Calculated properties

compound  space group  case  method  remark  calculated energy gap [eV]  measured
Cu2O4Zn  I41/amd  +2% biaxial (110) strain at constant perpendicular cell length  GGA-PBE  -  0.3  -
ZnO  F-43m  -  revPBE  -  0.7  band gap = 3.27 eV (zinc blende)
double perovskite La2MgO6Ti  -  biaxially strained by +3% in the (001) plane  GGA-PBE  -  3.0  -
Cd5S2Te8Zn5  Cm  biaxially strained by +2% in the (100) plane  GGA-PBEsol  -  0.4  -
As2GaIn3P2  P-4m2  +4.5% shear deformation between [100] and [001]  HSE  doubtful: the step to a band edge, which was taken from another method's bands, may not hold here  0.4  -
Ca2F6Mg2O  Pmmn  -  PW91  -  4.8  -
HgS2SbSe  -  two-dimensional (2D) nanosheet  DFT-LDA  -  0.9  -
NbMoO5  Amm2  at 4 GPa  HSEsol  -  0.0  -
AlLaO6ScY  R3  -  GGA-PBEsol  -  4.1  -
InLa2O6Sc  P21/c  -  PBE0  -  5.8  -
In3GaS4  I422  at 0.5 GPa  HSEsol  -  0.6  -
InGa2AlO6  Cm  -  HSE06@PBE  -  3.3  -